DFT results

Calculations on Te at the Br position (Te_{Br}) in CuGaBr4 in I-4, no. 82 (sublattice concentration 1/20) with HSE06 yield a substitution energy of 1.76 eV.
With vdW-DF2, we obtain for Zn at the Mg position (Zn_{Mg}) in MgMnAu2 in P4/mmm, no. 123 (sublattice concentration 1/8) (remark: doubtful: it includes the strain energy of another functional's geometry) a substitution energy of 1.11 eV.
With SCAN+rVV10, we obtain for Ga at the Pd position (Ga_{Pd}) in TaPd in P4/nmm, no. 129 (sublattice concentration 1/16) (remark: doubtful: it includes the strain energy of another functional's geometry) a substitution energy of 0.56 eV.
With r2SCAN, we obtain for Zn substituting for Co in Co2ZrSi2 in I4/mmm (1 in 10) a substitution energy of 1.46 eV.
Calculations on Si substituting for W (site 2 of 2) in monoclinic WO3 in P21/c (1 in 8) with r2SCAN (remark: doubtful) yield a substitution energy of 3.74 eV.
With PBEsol, we obtain for Nb at the Ta position (Nb_{Ta}) (next to 7 Al, 5 Cu, 1 Ta and 3 W) in Ta3WCu4Al4 in Cm, no. 8 (sublattice concentration 1/9) a substitution energy of -0.07 eV.
Calculations on Sn at the Ga position (Sn_{Ga}) in BaRh2GaAs in I4mm, no. 107 (sublattice concentration 1/5) with PBEsol yield a substitution energy of 0.39 eV.
Calculations on Sn at the Si position (Sn_{Si}) in MgLaPdSi2 in I-4m2, no. 119 (sublattice concentration 1/10) with HSE06 yield a substitution energy of 0.38 eV.
With HSE06, we obtain for Sn substituting for Nb (6-fold site) in Ba2Nb2O7 in Cmc21 (1 in 8) a substitution energy of 6.98 eV.
Calculations on Ga substituting for Zn in Mg2ZnSb2 in P3m1 (1 in 9) with HSE06 yield a substitution energy of 0.47 eV.
With HSE06, we obtain for Mg at the Na position (Mg_{Na}) in juangodoyite Na2CuC2O6 in P21/c, no. 14 (sublattice concentration 1/8) (remark: doubtful: it includes the strain energy of another functional's geometry) a substitution energy of -0.19 eV.
Calculations on Sb substituting for Ge (site 1 of 11) in SnGe11 in Pm (1 in 44) with r2SCAN+SOC (remark: doubtful: it includes the strain energy of another functional's geometry) yield a substitution energy of 0.68 eV.
Calculations on In substituting for Pd in BaPdRhGe2 in I-4m2 (1 in 5) with SG4 (remark: doubtful: it includes the strain energy of another functional's geometry) yield a substitution energy of 1.50 eV.
With HSE06, we obtain for N substituting for O (site 6 of 8) in HfTi2GeO8 in Pmm2 (1 in 32) (remark: doubtful: it includes the strain energy of another functional's geometry) a substitution energy of 4.70 eV.
Calculations on Hf at the Ti position (Hf_{Ti}) in TiMoSi in P31m, no. 157 (sublattice concentration 1/9) with HSE06 yield a substitution energy of 0.06 eV.
With r2SCAN+rVV10, we obtain for Al substituting for Ga (site 1 of 4) in Ga4P3As in Pm (1 in 16) (remark: doubtful: it includes the strain energy of another functional's geometry) a substitution energy of -0.14 eV.